According to GLLB-SC, ordered W₀.₅Mo₀.₅Te₂ (#187) ((0001) in-plane biaxial strain of -0.75%) has a directionally averaged hole effective mass (harmonic mean) of 0.531 mₑ.
At the DFT (LDA) level, ordered Sn₀.₅Si₁.₅GeC (#25) (under uniaxial strain of -1.5% in the [010] direction) shows a N(E) within ~0.2 eV of E_F of 0.247 states/eV per atom.
At the DFT (LDA) level, CaPbHf₂O₆ (#123) (remark: doubtful) shows a directionally averaged hole effective mass (harmonic mean) of 1.780 mₑ.
At the RPBE+D3 level, K₄BePAs (#160) (shear strain of +3.38% between the [11̄00] and [0001] directions) shows a computed E_g (direct) of 1.214 eV.
According to DFT (PBEsol), CoPtNi2Si4 (Pm) (+2% uniaxial strain along [001]) has a V/N of 12.6 Å³ per atom.
At the DFT (PBE) level, HfNbN₂ (#51) shows a density of 11.04 g/cc and an average distance from each atom to its closest neighbor of 2.243 Å.
According to DFT (PBE), NiO (#194) has a total magnetic moment per atom of 0.83 Bohr magnetons per atom.
According to DFT (PBEsol), LiAlSn₂O₆ (#146) has a formation energy from the elements of -2.11 eV atom⁻¹.